Simulation summary

[PBEsol+SOC] La2PdGa (P4/mmm): DOS within ~0.2 eV of E_F = 0.652 states/eV per atom, average Fermi velocity = 3.609 10⁵ m/s